With GGA-PBEsol, we obtain for Mn_Ru substitutional defect at the coincidence-site interface of RuAl(110) and TiN(111) with Ti termination of TiN (solute coverage 1 atom per 1.64 nm², 13:21 coincidence cell, 11.3° rotation, TiN strained 1.7% and -1.2%) (remark: the same calculation in r2SCAN missed its lab check; an idealized interface, with no sites tried inside the TiN; the conductor would break within itself first) an effect of solute on work of separation, per solute atom, Rice-Wang (positive = cohesion-enhancing, negative = embrittling), RuAl-side fracture surface carrying the solute of -0.41 eV.

Calculations on gaseous SbI2 (name: antimony diiodide) with ωB97M-V//ωB97X-D3(BJ) (remark: not checked against measurements; a ground state's spin is unsure) yield an electron affinity (adiabatic) of 2.12 eV.

With ωB97M-V//ωB97X-D3(BJ), we obtain for the gas-phase dissociation SnH(OMe)⁻ → Sn(OMe)⁻ + H (remark: not checked against measurements) a reaction energy for dissociation at 0 K of 2.67 eV.

Calculations on an O atom (neighbours Ga at 1.93 Å (which has 5 O), Zn at 1.97 Å (4 O), In at 2.18 Å (5 O), In at 2.34 Å (4 O); 4.65 Å from the defect) at an O vacancy holding one H (charge 0; as H on metal; the missing O was bonded to 1 In, 1 Ga and 1 Zn; nearest metals Ga at 1.7 Å, Zn at 1.9 Å, Zn at 2.9 Å, In at 3.1 Å and In at 3.6 Å) in low-density amorphous InGaZnO$_4$ (5.24 g/cm³) with r²SCAN (remark: not checked against measurements; a learned potential made the glass; it may ionize in a larger cell) yield an A$_{iso}$(¹⁷O) of -54.0 MHz, a smallest-magnitude principal value of the ¹⁷O hyperfine tensor of -47.1 MHz, an intermediate-magnitude principal component of the oxygen-17 hyperfine interaction of -47.2 MHz and a principal ¹⁷O hyperfine coupling constant of largest magnitude of -67.6 MHz.

With rev-vdW-DF2, we obtain for the reaction Mo(N(CH3)2)4* + H* → Mo(N(CH3)2)3* + HN(CH3)2* on Mo(110) (remark: this method missed its lab check) an activation energy relative to the separately adsorbed reactants of 1.39 eV.

Calculations on an interstitial As atom in magnesium aluminum oxide spinel (Fd$\bar{3}$m, #227) with r2SCAN with HSE06 band edges (remark: a lower state may be missing) yield a highest stable defect charge state of 5 e.

With r2SCAN+rVV10, we obtain for W(NtBu)2(NMe2)2 adsorbed on Si0.5Ge0.5(100)-(2×1), with one H on each dimer atom (coverage 0.41 per nm², intact) (remark: not checked against measurements; one random arrangement of the alloy) an E$_{slab}$+ads − E$_{slab}$ − E$_{ads}$,free of -0.71 eV.

Calculations on the reaction Rh(acac)* + H* → Rh* + Hacac* on Al/Rh-terminated RhAl(110) (Hacac: acetylacetone (enol), acac: acetylacetonate) with harmonic transition-state theory on rev-vdW-DF2 (remark: this method missed its lab check on barriers; a much lower path may exist; an earlier saddle may be higher) yield a log10 of the forward rate constant in site⁻¹ s⁻¹ at 200 °C and unit coverages of -4.4, a log10 of the forward rate constant in site⁻¹ s⁻¹ at 300 °C and unit coverages of -1.2, a log10 of the forward rate constant in site⁻¹ s⁻¹ at 400 °C and unit coverages of 1.1 and a common logarithm of the rate constant of the back reaction in s⁻¹ per site, at 300 °C and unit coverages of 8.9.

Calculations on the gas-phase ion-pair formation e⁻ + Ta(NtBu)(NEt2)2 → Ta(NtBu)(NEt2)⁻ + NEt2⁺ (rearranged) + e⁻ with ωB97M-V//ωB97X-D3(BJ) (remark: not checked against measurements) yield a thermochemical reaction threshold ΔE(0 K) of 8.36 eV.

Calculations on one Ne atom in phosphosilicate glass (PSG) with P:Si = 1:8 (Si$_{32}$P$_4$O$_{74}$ model) (saddle-point configuration at one model cell's migration bottleneck, inside a ring containing 9 Si, 1 P and 10 O, centre 2.21 Å from the nearest atom of the guest-free glass, minimum guest–host distance 2.49 Å (Ne–O)) with r2SCAN+rVV10 (remark: the glass is a bond-switching model) yield a highest harmonic frequency of the guest (host atoms fixed) of 250 cm⁻¹ and a 2nd highest harmonic normal-mode frequency of the gas species with the glass network fixed of 180 cm⁻¹.

With B3LYP-D4/C-PCM, we obtain for the second transition state in the aqueous oxidation of the Si-Si bond of Si(OH)2F-SiH3 (a cluster model of silicon) by peracetic acid (3 further explicit waters, etchant at 1 mol/L, multistep oxidation; at this point: Si-O forms, Si-Si breaks, O-O breaks and H transfer) a d(Si–Si) for the bond to the leaving group of 2.428 angstrom and an absolute value of the imaginary frequency of 448 cm⁻¹.

With DD-PBE0 on HSE06 geometries, we obtain for N replacing O complexed with Mg replacing Si in low quartz (silicon dioxide) (charge +1, spin 1, about C1 symmetry, nucleus: Si with 4 O at 1.59 to 1.83 Å, 2.92 Å from the atom with the most spin) (remark: the isotropic part lacks core polarization) an isotropic part of the ²⁹Si hyperfine tensor of -12.1 MHz and a ²⁹Si dipolar hyperfine coupling T (A∥ = a$_{iso}$ + 2T) of -1.74 MHz.

With scalar-relativistic r2SCAN, we obtain for a single gas-phase pair of neutral K and Au atoms (lowest-energy electronic state found) a HOMO level at 1.3 Å separation of -3.45 eV, a HOMO level at 1.4 Å separation of -3.43 eV, a HOMO level at 1.5 Å separation of -3.47 eV, a HOMO level at 1.6 Å separation of -3.57 eV, a HOMO level at 1.8 Å separation of -3.88 eV and a HOMO level at 2 Å separation of -4.21 eV.

Calculations on substitutional Zn complexed with substitutional Sb in Si (silicon) (charge 0, spin 1/2, about Cs symmetry, nucleus: Si with 1 Zn at 2.32 Å and 3 Si at 2.33 to 2.34 Å, 4.01 Å from the atom with the most spin) with DD-PBE0 on HSE06 geometries (remark: probably depends on the cell's size) yield a Voronoi atomic spin population ρ of 0.007 electrons.

Calculations on the gas-phase ion-pair formation e⁻ + COBr → CO⁺ + Br⁻ + e⁻ with B2GP-PLYP-D3(BJ)//ωB97X-D3(BJ) (remark: not checked against measurements) yield a thermochemical reaction threshold ΔE(0 K) of 10.71 eV.

With r2SCAN+rVV10 with HSE06 band edges, we obtain for Cl replacing Te in tellurobismuthite (bismuth(III) telluride) (Wyckoff 3a site with 6 Bi neighbours, mean distance 3.27 Å, under the most favourable growth conditions, Δμ_Cl = -1.7 eV and Δμ_Te = -0.45 eV relative to the elemental phases) (remark: not checked against measurements) a formation energy (charge +1, Fermi level at VBM) of -0.33 eV, a formation energy (charge -1, Fermi level at VBM) of 1.67 eV and a formation energy with the Fermi level at midgap of 0.09 eV.